Calculated properties

| compound | symmetry | system | method | indium-115 quadrupole coupling constant eQV_zz/h [MHz] | Voronoi spin population of the atom [electrons] |
|---|---|---|---|---|---|
| InGaZnO4 | P2/m, No. 10 | substitutional Al impurity at the Ga site paired with interstitial O (Al_Ga–O_i), Ga and Zn ordered in rows, charge +1, spin 1/2, about Cs symmetry, nucleus: In with 6 O at 2.09 to 2.27 Å, 3.01 Å from the atom with the most spin, mean of 2 alike | PBEsol on HSE06 geometries | 176 | 0.006 |
| c-In2O3 | - | substitutional Fe impurity at the In site (Fe_In), charge +1, spin 2, on the In site with 6 O at a mean 2.19 Å, about C2 symmetry, nucleus: In with 6 O at 2.17 to 2.21 Å, 3.36 Å from the atom with the most spin, mean of 2 alike | r2SCAN on HSE06 geometries | 156 | 0.003 |